nickel trialuminide (11-20) surface (R-3m, no. 166), slab thickness = 8.4 Å / PBEsol / D(E) averaged from about 0.2 eV below to about 0.2 eV above E_F 0.410 states/eV per atom
nickel monoaluminide, (110)-oriented film, approximately 12 Å thick / vdW-DF / D(E) averaged from about 0.2 eV below to about 0.2 eV above E_F 0.468 states/eV per atom